MnRhVO6 in P-31c, trigonal; r²SCAN+U; Bader partial charge averaged over Mn sites: 2.05 e; Bader partial charge averaged over Rh sites: 1.51 e; Bader partial charge averaged over V sites: 2.32 e; Bader partial charge averaged over O sites: -0.98 e
NbI5 in P21/c, monoclinic; r²SCAN+rVV10; Bader partial charge averaged over Nb sites: 1.73 e; Bader partial charge averaged over I sites: -0.35 e